Computed values

Formula; Case; Method; Remark; Result
amorphous InGaZnO4 with 6.9 OH groups/nm²; Zn atom (bonded to 2 O of the surface) of the adsorbed product of the step O-H* + O-ZnEt* → (O)2Zn* + C2H6 (earlier: ZnEt2 binds at O-H and loses Et as C2H6), adsorbed at a surface density of 0.86 × 10¹⁴ per cm²; r²SCAN ΔSCF on r²SCAN+rVV10 geometries; "not checked against measurements; one small patch, and a learned potential made the glass; the surface is metastable, as it has a lower form; the product may have lower forms"; "core-level Zn 2p3/2 binding-energy shift (relative to Zn bonded to 2 C in gaseous ZnEt2) -0.75 eV; initial-state part of the Zn 2p3/2 shift (relative to Zn bonded to 2 C in gaseous ZnEt2) 0.12 eV; final-state (screening) part of the Zn 2p3/2 shift (relative to Zn bonded to 2 C in gaseous ZnEt2) -0.87 eV"
(0001) face of wurtzite-structure ZnO after hydroxylation, carrying 5.6 OH bridges per nm²; "surface Zn atom (bonded to 3 O, and to S of the adsorbate; 1.1 Å below the adsorbate-free surface's top heavy atom) beside reacted H2S (split into SH (on Zn) and H (on O)), adsorbed at a surface density of 0.92 × 10¹⁴ per cm²"; r²SCAN ΔSCF on r²SCAN+rVV10 geometries; "its lab check passed, but had no case like this; the slab has an unscreened polarization field; the slab's own field lowers the top's lines by roughly 0.2 eV against the substrate's; other products may be lower"; "Zn 2p3/2 BE shift from the substrate signal 0.39 eV; Zn 2p3/2 CLS in the initial-state approximation, relative to the substrate peak 0.44 eV"